Computed values

At the r2SCAN0 level, tetragonal KAlSiO4 in I-4, tetragonal ((001)-plane biaxial strain: -1%) shows a calculated energy band gap of 7.51 eV.

According to optB88-vdW, trigonal Sr2Al2Te5 in P-3m1, trigonal (keeping the Ca2Al2Te5 lattice) has a calculated energy band gap of 0.32 eV.

At the HSE level, monoclinic SrLaAgZn in Cm, monoclinic shows a calculated energy band gap of 0.00 eV.

At the GLLB-SC level, orthorhombic SnSiN2 in Ima2, orthorhombic shows a calculated energy band gap of 1.42 eV.

According to HSE, monoclinic CuNbO3 in P21/c, monoclinic ((100)-plane biaxial strain: +0.8%) has a calculated energy band gap of 1.83 eV. When unstrained CuNbO3 (monoclinic, C2/m) is measured, the band gap is 2.0 eV.

At the HSE level, Sr6SbP5 in P31m (on the lattice of Ca6SbP5) shows a calculated energy band gap of 1.00 eV.

According to TASK, PF5 in P4/n has a calculated energy band gap of 8.95 eV.

At the HSE level, Pt2NiAgAl8 in P2/m shows a calculated energy band gap of 0.00 eV.